Calculated properties

Formula & Space group & Method & Wavelength (dip in reflectance) [nm] & Reflectance (dip in reflectance) [%] \\
\hline
Al2 Ge2 Nd1 & P3̄m1 & r2SCAN & 650 & 41 \\
Hf1 Nb2 Te2 & I4/mmm & r2SCAN+rVV10 & 720 & 37 \\